First-principles data

crystal & symmetry & case & functional & remark & result \\
\hline
orthorhombic Cu$_{2}$ZrF$_{8}$ & I222, #23 & - & r²SCAN & - & formation energy -2.80 eV per atom \\
tetragonal Ba$_{2}$OTe & P4/nmm, #129 & H interstitial defect (H$_{\mathrm{i}}$) & HSE06 & - & charge-state transition level (+/-) referenced to the VBM 2.21 eV; charge-state transition level (+/-) under the CBM 0.39 eV \\
rock-salt potassium iodide & - & neutral missing I atom (v$_{\mathrm{I}}$), neutral charge state, unpaired electrons: 1 & RPA+ on HSE06's orbitals & this method missed its lab check & defect formation energy (DFE) w.r.t. one half of a free I2 molecule 4.20 eV \\
orthorhombic ordered LaSe$_{0.75}$S$_{0.25}$(201) surface & Cmmm, #65 & terminated by La over La$_{2}$Se$_{3}$S & r2SCAN+rVV10 & - & work function φ 2.30 eV \\
tetragonal BiMnSnO$_{6}$(100) surface & P4$_{2}$nm, #102 & terminated by O over 2 O, BiMnSn, 2 O, O, O and 2 O & r²SCAN & - & calculated E$_{gap}$ at the surface 0.13 eV \\
orthorhombic Sr$_{4}$Mn$_{3}$O$_{10}$(010) surface & Cmce, #64 & terminated by O over Sr and Mn, from the bulk band edges & r2SCAN+U & - & E$_{vac}$ − E$_{CBM}$ 1.73 eV \\
cubic Sr$_{4}$Bi$_{3}$(110) surface & I$\bar{4}$3d, #220 & terminated by half a plane of Sr over Bi & r2SCAN+rVV10 & - & E$_{surf}$ 0.70 J m-2 \\
cubic Li$_{2}$MgSi & P$\bar{4}$3m, #215 & H interstitial defect (H$_{\mathrm{i}}$) & r2SCAN with HSE06 band edges & - & charge-state transition level (+/-) referenced to the VBM 0.18 eV; charge-state transition level (+/-) under the CBM 0.32 eV \\
trigonal barium metaantimonate (BaSb$_{2}$O$_{6}$) & P$\bar{3}$1m, #162 & Sb interstitial (Sb$_{\mathrm{i}}$) & r2SCAN with HSE06 band edges & further charges may be stable & charge-state transition level (+/0) referenced to the VBM 4.76 eV; charge-state transition level (+/0) under the CBM 0.07 eV \\
DyNi2B2 & C2/c, #15 & (11-1) slab, terminated by Dy over Ni & r²SCAN & - & half the trace of the surface stress tensor (tensile positive) 1.6 N/m \\
monoclinic stannous hydrogen phosphate (SnHPO$_{4}$) & P2$_{1}$/c, #14 & missing H atom (v$_{\mathrm{H}}$) & r2SCAN+rVV10 with HSE06 band edges & further charges may be stable & ZPL energy for electron capture by the 0 charge state 3.29 eV; lattice reorganization energy λ (e⁻ capture, initial q = 0) 1.57 eV; average phonon energy for electron capture in charge state 0 75 meV; classical CC-diagram barrier to nonradiative electron trapping by a defect of charge 0 0.47 eV; emission peak energy for radiative electron capture in charge state 0 1.72 eV; luminescence band width at 300 K for capture of an electron by the defect with charge 0 0.85 eV \\
tetragonal MgNi$_{2}$O$_{4}$(110) surface & I4$_{1}$/a, #88 & terminated by half a plane of Mg over O, from the bulk band edges & HSE06 & - & E$_{vac}$ − E$_{VBM}$ 6.21 eV \\
orthorhombic tin(II) tetraborate (SnB$_{4}$O$_{7}$) & Pmn2$_{1}$, #31 & missing O atom (v$_{\mathrm{O}}$), 4b site (0.14, 0.73, 0.77) & r2SCAN with HSE06 band edges & further charges may be stable & charge-state transition level (2+/0) referenced to the VBM 2.28 eV; charge-state transition level (2+/0) under the CBM 2.51 eV \\
AgSbTe2 & R-3m & (10-14) surface, ending in AgSbTe2 over AgSbTe2 & r2SCAN+rVV10 & - & change in distance of the outermost Te atoms from the slab midplane on relaxation -0.04 Å; change in distance of the outermost Ag atoms from the slab midplane on relaxation -0.12 Å; change in distance of the outermost Sb atoms from the slab midplane on relaxation -0.03 Å \\
hexagonal BaGeTeO$_{6}$ & P$\bar{6}$c2, #188 & Al incorporated on the Ge sublattice (Al$_{\mathrm{Ge}}$) & r2SCAN with HSE06 band edges & further charges may be stable & luminescence band width at 300 K for capture of an electron by the defect with charge 0 0.83 eV \\
B-niobia & C2/c, #15 & Cr incorporated on the Nb sublattice (Cr$_{\mathrm{Nb}}$) & r2SCAN with HSE06 band edges & - & spectral width of the emission at T = 300 K (h⁺ capture, initial q = -1) 0.61 eV \\
Bi2(SeO3)2(SeO4) & C2/c & F on O's site, site 8f at 0.21 0.4 0.02 & r2SCAN with HSE06 band edges & - & charge-state transition level (+/0) referenced to the VBM 2.33 eV; charge-state transition level (+/0) under the CBM 2.66 eV; charge-state transition level (0/-) referenced to the VBM 3.04 eV; charge-state transition level (0/-) under the CBM 1.95 eV \\
beta-gallia & C2/m, #12 & Zn–C defect pair (Zn$_{\mathrm{Ga}}$–C$_{\mathrm{O}}$) & r²SCAN & the host may rearrange around C_O–Zn_Ga(+5); C_O–Zn_Ga(+5) may not be converged & E$_{bind}$ (C$_{\mathrm{O}}$ (q = +4) + Zn$_{\mathrm{Ga}}$ (q = +1) ⇌ (C$_{\mathrm{O}}$-Zn$_{\mathrm{Ga}}$) (q = +5), energy cost of separating the pair) 3.56 eV \\
V3O5F & Pmn21 & - & r2SCAN+U & - & magnetic moment 0.44 μ_B/atom \\
trigonal Bi$_{4}$GeTe$_{7}$(0001) surface & P$\bar{3}$m1, #164 & terminated by Te over Bi, Te and Ge, from the bulk band edges & HSE06 & - & E$_{vac}$ − E$_{VBM}$ 5.19 eV \\
rhombohedral Mg$_{2}$PtZn$_{3}$(0001) surface & R$\bar{3}$m, #166 & terminated by 3 Zn over Mg and, on the other side, terminated by Mg over Pt & r²SCAN & - & γ$_{avg}$ 1.42 J m-2; average isotropic surface stress (positive = tensile) 2.0 N/m \\
Cu2CdSiTeSe3 & Cm & (001) surface, ending in half a plane of Cu over Te, from the bulk band edges & HSE06 & - & E$_{vac}$ − E$_{VBM}$ 5.03 eV \\
CdGaSbS & R3m & - & r2SCAN+rVV10 with HSE06 band edges & - & p-type doping limit above the VBM -0.53 eV; E$_{C}$ − E$_{F}$ at the n-type dopability limit -0.19 eV \\
Ca3AgAl3Ge2 & P-62m & (0001) surface, ending in Ca3Ag over Al3Ge2 & r²SCAN & - & work function φ 3.42 eV \\